First-principles data

compound, symmetry, system, theory, remark, theoretical direct band gap [eV], measured
GaSb, -, "(111) biaxial strain, ε = +0.8%", LAK, doubtful: the gap is so narrow that the bands may be crossed or inverted, 0.067, "unstrained GaSb (cubic, F-43m): band gap = 0.72 eV (300 K)"
InGa3P3As, R3m, -1% biaxial strain in the (0001) plane, GW (G₀W₀@HSE06), -, 1.472, -
trigonal YLaCN2O2, P3m1, -, evGW0@PBEsol, -, 5.612, -
triclinic ZnLi2GeTe2Se2, P1, -, r2SCAN, -, 1.840, -